Simulation summary

Task: estimate the r²SCAN result for PrPdSn (Pnma).
Answer: crystallographic density D$_{x}$ 8.48 g/cm³, energy above the convex hull of competing phases -43 meV/atom and N(E$_{F}$) 0.65 per eV per atom

Q: What does r²SCAN give for TiIrPt2 (P4/mmm)?
A: The crystallographic density D$_{x}$ is 17.76 g/cm³, the energy above the convex hull of competing phases is 18 meV/atom, the cohesive energy E$_{c}$ is 6.65 eV/atom and the N(E$_{F}$) is 0.58 per eV per atom.

Task: estimate the r²SCAN result for Hf$_{4}$C$_{3}$N (I4/mmm).
Answer: crystallographic density D$_{x}$ 12.93 g/cm³, energy above the convex hull of competing phases -4 meV/atom, cohesive energy E$_{c}$ 7.99 eV/atom and N(E$_{F}$) 0.16 per eV per atom

Q: What does r2SCAN+rVV10 give for cristobalite-like GeSe$_{2}$ (I$\bar{4}$2d)?
A: The crystallographic density D$_{x}$ is 4.71 g/cm³, the energy above the convex hull of competing phases is -33 meV/atom and the cohesive energy E$_{c}$ is 3.45 eV/atom.
In experiments on GeSe2 (orthorhombic), the density is 4.345 g/cm³. In experiments on GeSe2 (phase not stated), the cohesive energy is 3.14 eV per atom (heats of formation).

Task: estimate the r²SCAN result for Mg2Zr3Pd3 (P63/mcm).
Answer: crystallographic density D$_{x}$ 7.08 g/cm³, energy above the convex hull of competing phases 1 meV/atom, cohesive energy E$_{c}$ 4.66 eV/atom and N(E$_{F}$) 1.00 per eV per atom

Task: estimate the r2SCAN+rVV10 result for Ba$_{2}$Ag$_{5}$Sn$_{3}$ (Ibam).
Answer: crystallographic density D$_{x}$ 7.53 g/cm³, energy above the convex hull of competing phases 51 meV/atom, cohesive energy E$_{c}$ 3.43 eV/atom and N(E$_{F}$) 0.42 per eV per atom

Task: estimate the r²SCAN result for WMo$_{2}$NiB$_{3}$ (Cmcm).
Answer: crystallographic density D$_{x}$ 10.80 g/cm³, energy above the convex hull of competing phases 1 meV/atom, cohesive energy E$_{c}$ 6.54 eV/atom and N(E$_{F}$) 0.33 per eV per atom

Q: What does r²SCAN give for MgZrN$_{2}$ (R$\bar{3}$m)?
A: The crystallographic density D$_{x}$ is 5.21 g/cm³, the energy above the convex hull of competing phases is 12 meV/atom and the cohesive energy E$_{c}$ is 5.84 eV/atom.

Q: What does r²SCAN give for Sr3Ga3Ge2SbO14 (P321)?
A: The crystallographic density D$_{x}$ is 5.13 g/cm³, the energy above the convex hull of competing phases is -37 meV/atom and the cohesive energy E$_{c}$ is 5.16 eV/atom.

Task: estimate the r²SCAN result for half-Heusler ZrNiSn.
Answer: crystallographic density D$_{x}$ 7.81 g/cm³, energy above the convex hull of competing phases -204 meV/atom and cohesive energy E$_{c}$ 5.29 eV/atom
As measured, ZrNiSn (F-43m) has a density of 7.81 g/cm³ (MgAgAs type, X-ray density, X-ray powder diffraction).

Task: estimate the r²SCAN result for BaIn (Cmcm).
Answer: crystallographic density D$_{x}$ 5.74 g/cm³, energy above the convex hull of competing phases -26 meV/atom, cohesive energy E$_{c}$ 2.80 eV/atom and N(E$_{F}$) 0.27 per eV per atom

Task: estimate the r²SCAN result for moganite (SiO$_{2}$).
Answer: crystallographic density D$_{x}$ 2.63 g/cm³, energy above the convex hull of competing phases -388 meV/atom and cohesive energy E$_{c}$ 6.47 eV/atom
In the lab, SiO2 (amorphous, fused quartz glass) shows a density of 2.2 g/cm³ (293 K). In the lab, SiO2 (phase not stated) shows a cohesive energy of 6.43 eV per atom (heats of formation).